- perovskite CaTiO3 with 1 Bi_Ca and 1 Na_Ca substitutions in 8 formula units, min-energy config. found, stress = 0, SG Pm, axes a_pc ≤ b_pc ≤ c_pc: PBEsol on r2SCAN+rVV10 geometries (remark: not checked against measurements) average Born effective charge of Ca along the a axis 2.45 e, average Ca Born charge Z* parallel to b 2.43 e, Born effective charge along c averaged over all Ca ions 2.55 e, average Born effective charge of Bi along the a axis 4.78 e, average Bi Born charge Z* parallel to b 5.09 e, Born effective charge along c averaged over all Bi ions 4.49 e